Computed values

Al8P3As4Sb [Pm] by HSE06 hybrid DFT → mean Al–neighbor distance (4 nearest neighbors) 2.454 Å
Gd2BiO2 [I4/mmm], +1% biaxial strain in the (001) plane by DFT (PBEsol) → strain component in the direction normal to (001) -0.700 %